Simulation summary

* SiH4 adsorbed on bare Nb(110), coverage 0.81 per nm², reacted: split into SiH (on Nb) and 3 × H (on Nb), 3 Si-H bonds opened: vdW-DF2 (remark: the same calculation in r2SCAN+rVV10 missed its lab check) ΔE_ads, reactive, from the gas phase (exothermic < 0) -2.51 eV
* monoclinic HfO2 (space group P21/c), F on O's site next to a vacancy of O, in the lowest form on its migration path: DD-r2SCAN (remark: a rival form or path lies close; not checked against measurements) lowest principal value of the force dipole tensor at defect charge q = +1, Fermi level at the top of the valence band (positive when it dilates the crystal) -4.9 eV, P_2 (principal elastic dipole components ordered P_1 ≤ P_2 ≤ P_3, positive = expansive), q = +1, E_F = E_VBM -1.5 eV, maximum eigenvalue of the elastic dipole tensor P_ij for q = +1 and E_F = E_VBM (positive = expansive) 1.0 eV